First-principles data

rev-vdW-DF2 run on Hg4SSeTe2 (R-3m), at 1.5 GPa finished: electronic density of states near the Fermi level (within about 0.2 eV) = 0.579 states/eV per atom
PBEsol+SOC run on ZnGeN2 (P6_3/mmc, no. 194) (remark: doubtful) finished: electronic density of states near the Fermi level (within about 0.2 eV) = 0.256 states/eV per atom
sX-LDA run on Rh2CuSi (P4/mmm, no. 123) finished: electronic density of states near the Fermi level (within about 0.2 eV) = 0.199 states/eV per atom, mean Fermi speed = 10.05 10⁵ m/s
DFT (PBEsol) run on Gd3AlC (Pm-3m), -1.2% biaxial strain in the (001) plane finished: electronic density of states near the Fermi level (within about 0.2 eV) = 0.545 states/eV per atom, spin polarization near E_F = -16.03 %, largest atomic spin magnetic moment = 6.931 μB, E(ε) − E(0) = 3.676 meV atom⁻¹, average in-plane stress (tensile positive) = -2.150 GPa
rev-vdW-DF2 run on Ga4AlAsBi4 (R3m, no. 160), in the Ga4AlAsSb4 lattice finished: electronic density of states near the Fermi level (within about 0.2 eV) = 0.074 states/eV per atom
DFT (PBEsol) run on TaNi2Si2 (I4/mmm) finished: electronic density of states near the Fermi level (within about 0.2 eV) = 0.489 states/eV per atom
HISS+SOC run on SrCu (R-3m) finished: electronic density of states near the Fermi level (within about 0.2 eV) = 0.456 states/eV per atom, mean Fermi speed = 6.273 10⁵ m/s
r2SCAN+rVV10 run on Pd2Cu2InSn (I4mm), -0.8% biaxial strain in the (110) plane finished: electronic density of states near the Fermi level (within about 0.2 eV) = 0.395 states/eV per atom, E(ε) − E(0) = 1.474 meV atom⁻¹, average in-plane stress (tensile positive) = -1.641 GPa
MS1 run on NbLiCu4 (F-43m, no. 216), in the NbPdCu4 lattice finished: electronic density of states near the Fermi level (within about 0.2 eV) = 0.620 states/eV per atom
r2SCAN meta-GGA run on LaInC (P4/nmm, no. 129), in the LaInO lattice (remark: doubtful) finished: electronic density of states near the Fermi level (within about 0.2 eV) = 0.771 states/eV per atom
SOGGA run on CaMgZn2Al (I-4m2), -1.5% biaxial strain in the (001) plane finished: electronic density of states near the Fermi level (within about 0.2 eV) = 0.504 states/eV per atom, average in-plane stress (tensile positive) = -0.803 GPa
r2SCAN meta-GGA run on V2Ga (I4/mmm, no. 139) finished: electronic density of states near the Fermi level (within about 0.2 eV) = 0.841 states/eV per atom, mean Fermi speed = 2.878 10⁵ m/s, direction-averaged Drude plasma frequency = 4.038 eV, basal-plane Drude plasma energy ħω_p = 4.714 eV, ⟨ρλ⟩ (orientational average) = 10.23 10⁻¹⁶ Ω m², resistivity–mean free path product in the basal plane = 7.461 10⁻¹⁶ Ω m²
r2SCAN+SOC run on Mo2H (C2/m, no. 12), in the V2H lattice finished: electronic density of states near the Fermi level (within about 0.2 eV) = 0.662 states/eV per atom, mean Fermi speed = 5.441 10⁵ m/s
LAK run on La2AuCuGe2 (P-6m2) finished: electronic density of states near the Fermi level (within about 0.2 eV) = 0.376 states/eV per atom
HSE06 hybrid DFT run on Ti2ZnIn (P4/mmm, no. 123) finished: electronic density of states near the Fermi level (within about 0.2 eV) = 0.647 states/eV per atom, mean Fermi speed = 4.076 10⁵ m/s, arithmetic mean of the Voigt and Reuss shear moduli = 57.37 GPa, isotropic Young's modulus in the Voigt–Reuss–Hill (VRH) scheme = 146.6 GPa, elastic tensor component C11 = 160.9 GPa, elastic tensor component C12 = 74.59 GPa
r2SCAN meta-GGA run on Ta5Nb2 (R-3m, no. 166) finished: electronic density of states near the Fermi level (within about 0.2 eV) = 1.312 states/eV per atom
r2SCAN+rVV10 run on C2GeSi7 (R3m, no. 160) finished: electronic density of states near the Fermi level (within about 0.2 eV) = 0.107 states/eV per atom
r2SCAN+rVV10 run on TaPt6Sn (P4/mmm) finished: electronic density of states near the Fermi level (within about 0.2 eV) = 0.480 states/eV per atom
optB88-vdW run on YCuAs (P6_3/mmc, no. 194) finished: electronic density of states near the Fermi level (within about 0.2 eV) = 0.629 states/eV per atom
PBEsol+SOC run on TiV2MoS6 (R3, no. 146) finished: electronic density of states near the Fermi level (within about 0.2 eV) = 0.707 states/eV per atom
DFT (PBEsol) run on CdZn2WAs4 (I-42m, no. 121), in the MgZn2WAs4 lattice finished: electronic density of states near the Fermi level (within about 0.2 eV) = 0.201 states/eV per atom
r2SCAN+rVV10 run on SrAl (I4/mmm), on the lattice of BaAl finished: electronic density of states near the Fermi level (within about 0.2 eV) = 0.625 states/eV per atom
r2SCAN meta-GGA run on KS8 (I-4m2, no. 119) finished: electronic density of states near the Fermi level (within about 0.2 eV) = 0.439 states/eV per atom
r2SCAN meta-GGA run on ZnRhIn2 (P4/mmm) finished: electronic density of states near the Fermi level (within about 0.2 eV) = 0.327 states/eV per atom, mean Fermi speed = 7.249 10⁵ m/s, direction-averaged Drude plasma frequency = 5.687 eV, basal-plane Drude plasma energy ħω_p = 5.966 eV, c-axis Drude plasma frequency = 5.083 eV, ⟨ρλ⟩ (orientational average) = 13.35 10⁻¹⁶ Ω m²
LAK run on 1T-MnSe2 (P-3m1, no. 164) finished: electronic density of states near the Fermi level (within about 0.2 eV) = 0.259 states/eV per atom, mean Fermi speed = 4.308 10⁵ m/s, spin polarization near E_F = 83.68 %, largest atomic spin magnetic moment = 3.479 μB; vs experiment: MnSe2 (pyrite, Pa-3): ordered moment = 5 μB (for Mn)
DFT (PBEsol) run on LaPd2B2C (I4/mmm, no. 139) finished: electronic density of states near the Fermi level (within about 0.2 eV) = 0.372 states/eV per atom, direction-averaged Drude plasma frequency = 4.788 eV, basal-plane Drude plasma energy ħω_p = 4.971 eV, c-axis Drude plasma frequency = 4.399 eV, ⟨ρλ⟩ (orientational average) = 12.56 10⁻¹⁶ Ω m², resistivity–mean free path product in the basal plane = 11.21 10⁻¹⁶ Ω m²
vdW-DF3-opt2 run on TaMo2Si2C5 (P3m1, no. 156) finished: electronic density of states near the Fermi level (within about 0.2 eV) = 0.442 states/eV per atom
r2SCAN meta-GGA run on VOsPt2 (P4/mmm, no. 123) finished: electronic density of states near the Fermi level (within about 0.2 eV) = 0.671 states/eV per atom, mean Fermi speed = 4.778 10⁵ m/s, spin polarization near E_F = 33.37 %, largest atomic spin magnetic moment = 1.068 μB
BEEF-vdW run on BaSi2 (P6/mmm), +0.5% uniaxial strain along [11-20] finished: electronic density of states near the Fermi level (within about 0.2 eV) = 0.623 states/eV per atom, mean Fermi speed = 5.468 10⁵ m/s, E(ε) − E(0) = -0.192 meV atom⁻¹, σ (uniaxial, tension positive) = -0.174 GPa
r2SCAN+D3(BJ) run on La2RhPd (Amm2, no. 38) finished: electronic density of states near the Fermi level (within about 0.2 eV) = 0.563 states/eV per atom, mean Fermi speed = 5.348 10⁵ m/s
DFT-LDA run on HfAu4 (I4/m, no. 87), +1% [001] uniaxial strain finished: electronic density of states near the Fermi level (within about 0.2 eV) = 0.299 states/eV per atom, E(ε) − E(0) = 0.359 meV atom⁻¹, σ (uniaxial, tension positive) = 0.748 GPa
r2SCAN meta-GGA run on MgScHf (P3m1, no. 156) finished: electronic density of states near the Fermi level (within about 0.2 eV) = 0.874 states/eV per atom, mean Fermi speed = 1.940 10⁵ m/s, direction-averaged Drude plasma frequency = 1.966 eV, basal-plane Drude plasma energy ħω_p = 2.256 eV, c-axis Drude plasma frequency = 1.194 eV, ⟨ρλ⟩ (orientational average) = 27.83 10⁻¹⁶ Ω m²